Calculated properties

Within r2SCAN+U, Cs2CaCrF6 (space group P4/mmm) is found to have a formation energy of -3.3 eV/atom.

Within r²SCAN, trigonal Fe1 S1 (space group P321) is found to have a formation energy of -0.5 eV/atom. In the lab, Fe1 S1 (iron-rich pyrrhotite) shows a formation enthalpy of -23.9 kcal/mol (298 K).

Within derived from r2SCAN and from AFQMC on cohesion (with the RPA's size correction), orthorhombic Be1 C1 N2 (space group Cmc2_1) is found to have a cohesive energy by AFQMC per volume of 0.763 eV/Å³.

monoclinic Co1 Ge1 Na1 O4 (space group P2/m) was studied in r²SCAN, where its density equals 4.77 g/cm³, its energy above competing phases equals 16 meV/atom and its cohesive energy equals 4.74 eV/atom.